PBEsol predicts that Co on the Ti site (CoTi) in TiSi (space group Pnma) (remark: it's magnetic in only some functionals) has a local magnetic moment of the Co defect atom along the cell's of 0.00 μB.

PBEsol predicts that Co on Rh's site in RhSi (space group Pnma) (remark: it's magnetic in only some functionals) has a local magnetic moment of the Co defect atom along the cell's of 0.00 μB.